We ran r2SCAN meta-GGA on titanium at the Σ9 (221)[1-10] symmetric tilt grain boundary in fcc rhodium (substituting on the most compressed Rh site, one solute atom per 0.87 nm²) (remark: this method missed its lab check) and found that its dopant or impurity segregation energy, bulk Rh substitutional site as zero (negative if trapped) is 0.04 eV.